When amorphous PbO-Bi2O3-SiO2 (molar ratio 57.7:19.4:22.9) is calculated with r2SCAN+rVV10 (remark: a learned potential made the glass; the cells have voids), the cv (harmonic, 100 K) is 0.137 kJ/(kg K), the cv (harmonic, 150 K) is 0.176 kJ/(kg K), the cv (harmonic, 200 K) is 0.204 kJ/(kg K), the cv (harmonic, 250 K) is 0.225 kJ/(kg K), the cv (harmonic, 300 K) is 0.240 kJ/(kg K) and the cv (harmonic, 400 K) is 0.260 kJ/(kg K).